First-principles data

## NbMoSe₄ (space group P6̄m2)
r²SCAN+rVV10 results
magnetization M: 0.00 μ_B/atom

## Zr2Rh3Pt3 (space group Pmmm)
r²SCAN results
reflectivity for light of wavelength 450 nm: 58 %
reflectivity for light of wavelength 550 nm: 54 %
reflectivity for light of wavelength 633 nm: 51 %
reflectivity for light of wavelength 650 nm: 51 %